## hydroxylated hexagonal La2O3(0001), with 10.0 OH per nm², Ta atom (in C8H24N4Ta; bonded to 4 N, and to 2 O of the surface) of the adsorbed product of the step O-H* + Ta(NMe2)5 → O-Ta(NMe2)4* + HNMe2, coverage 0.83 per nm²
r2SCAN ΔSCF on r2SCAN+rVV10 geometries results
remark: not checked against measurements; one of several forms of this termination; the surface is metastable, as it has a lower form; the product may have lower forms; less sure for a transition metal in a compound
initial-state part of the Ta 4f7/2 shift (relative to Ta bonded to 5 N in gaseous Ta(NMe2)5): -0.24 eV